Computed values

cobalt monogermanide (P63/mmc), started as P63/mmc
functional: MS-PBEl
density of states within about 0.2 eV of the Fermi level: 0.514 states/eV per atom
mean Fermi velocity: 5.140 10⁵ m/s

2H-BaNiO3 (P63/mmc), +2% biaxial strain in the (11-20) plane
functional: HSE06 hybrid DFT
remark: doubtful
hole mass (harmonic mean over directions): 2.530 m_e